Simulation summary

Q: What does transition-state theory on HSE06//r2SCAN+rVV10 with r2SCAN+rVV10's prefactor give for an isolated Pt atom on a single WSe2 layer (remark: the same calculation in r2SCAN+rVV10 missed its lab check on barriers)?
A: The adatom hop rate per path along the easy diffusion direction at 25 °C is 4200 s⁻¹, the adatom hop rate per path along the easy diffusion direction at 100 °C is 290000 s⁻¹, the adatom hop rate per path along the easy diffusion direction at 250 °C is 3.7e+07 s⁻¹ and the adatom hop rate per path along the easy diffusion direction at 400 °C is 5.4e+08 s⁻¹.